Calculated properties

Calculations on triclinic BaFeCr₂O₈ (P-1) with r2SCAN+U yield a Pugh's ductility index (B/G) of 0.92, a compressional wave velocity of 3.64 km s⁻¹, a v_t of 2.43 km s⁻¹, a mean sound velocity v_m of 2.65 km s⁻¹, a θ_Debye of 320 K and a minimum phonon thermal conductivity of 0.78 W/(m·K).

Calculations on Li4Ca(BO3)2 (Pnnm) with r2SCAN yield a Pugh's ductility index (B/G) of 2.25, a compressional wave velocity of 7.58 km s⁻¹, a v_t of 4.01 km s⁻¹, a mean sound velocity v_m of 4.48 km s⁻¹, a θ_Debye of 622 K and a minimum phonon thermal conductivity of 1.9 W/(m·K).

With r2SCAN, we obtain for tetragonal Ca₄GaSb (P4/mmm) (remark: metallic, and in good metals electrons carry most of the heat) a Pugh's ductility index (B/G) of 1.48, a compressional wave velocity of 4.63 km s⁻¹, a v_t of 2.76 km s⁻¹, a mean sound velocity v_m of 3.05 km s⁻¹, a θ_Debye of 282 K and a minimum phonon thermal conductivity of 0.54 W/(m·K).

Calculations on monoclinic RbEuAsS₃ (P2₁/c) with r2SCAN+rVV10 yield a Pugh's ductility index (B/G) of 1.99, a compressional wave velocity of 3.23 km s⁻¹, a v_t of 1.77 km s⁻¹, a mean sound velocity v_m of 1.97 km s⁻¹, a θ_Debye of 198 K and a minimum phonon thermal conductivity of 0.43 W/(m·K).

Calculations on monoclinic CaCrF₅ (C2/c) with r2SCAN+U yield a Pugh's ductility index (B/G) of 2.29, a compressional wave velocity of 6.40 km s⁻¹, a v_t of 3.37 km s⁻¹, a mean sound velocity v_m of 3.76 km s⁻¹, a θ_Debye of 463 K and a minimum phonon thermal conductivity of 1.3 W/(m·K).

With r2SCAN, we obtain for rhombohedral Sc₄MgIr₂Ga (R-3m) (remark: metallic, and in good metals electrons carry most of the heat) a Pugh's ductility index (B/G) of 2.66, a compressional wave velocity of 4.82 km s⁻¹, a v_t of 2.41 km s⁻¹, a mean sound velocity v_m of 2.71 km s⁻¹, a θ_Debye of 307 K and a minimum phonon thermal conductivity of 0.78 W/(m·K).

Calculations on orthorhombic CaSn₂Te₃ (Immm) with r2SCAN+rVV10 yield a Pugh's ductility index (B/G) of 1.67, a compressional wave velocity of 3.77 km s⁻¹, a v_t of 2.18 km s⁻¹, a mean sound velocity v_m of 2.42 km s⁻¹, a θ_Debye of 226 K and a minimum phonon thermal conductivity of 0.45 W/(m·K).

With r2SCAN, we obtain for orthorhombic Sr₂OsO₅ (Pnma) a Pugh's ductility index (B/G) of 1.69, a compressional wave velocity of 5.11 km s⁻¹, a v_t of 2.94 km s⁻¹, a mean sound velocity v_m of 3.26 km s⁻¹, a θ_Debye of 408 K and a minimum phonon thermal conductivity of 1.1 W/(m·K).

With r2SCAN, we obtain for cubic Sc₃Se₃S (I4₁32) (remark: metallic, and in good metals electrons carry most of the heat) a Pugh's ductility index (B/G) of 1.44, a compressional wave velocity of 5.30 km s⁻¹, a v_t of 3.18 km s⁻¹, a mean sound velocity v_m of 3.52 km s⁻¹, a θ_Debye of 374 K and a minimum phonon thermal conductivity of 0.83 W/(m·K).

Calculations on hexagonal BaRh₂In₉ (P6/mmm) with r2SCAN (remark: metallic, and in good metals electrons carry most of the heat) yield a Pugh's ductility index (B/G) of 1.95, a compressional wave velocity of 3.74 km s⁻¹, a v_t of 2.06 km s⁻¹, a mean sound velocity v_m of 2.30 km s⁻¹, a θ_Debye of 235 K and a minimum phonon thermal conductivity of 0.52 W/(m·K).

With r2SCAN, we obtain for monoclinic Cr₆C₃N (C2/m) (remark: metallic, and in good metals electrons carry most of the heat) a Pugh's ductility index (B/G) of 1.36, a compressional wave velocity of 7.55 km s⁻¹, a v_t of 4.60 km s⁻¹, a mean sound velocity v_m of 5.08 km s⁻¹, a θ_Debye of 718 K and a minimum phonon thermal conductivity of 2.1 W/(m·K).

With r2SCAN, we obtain for monoclinic LaCdB₅O₁₀ (P2₁/c) a Pugh's ductility index (B/G) of 2.33, a compressional wave velocity of 7.12 km s⁻¹, a v_t of 3.72 km s⁻¹, a mean sound velocity v_m of 4.16 km s⁻¹, a θ_Debye of 578 K and a minimum phonon thermal conductivity of 1.8 W/(m·K).